Cs2P3Se6 (P21/c, #14) by r2SCAN => band gap Eg neglecting spin-orbit coupling (r2SCAN) 1.64 eV
BaLaCl5 (C2/c) by r2SCAN => band gap Eg neglecting spin-orbit coupling (r2SCAN) 4.45 eV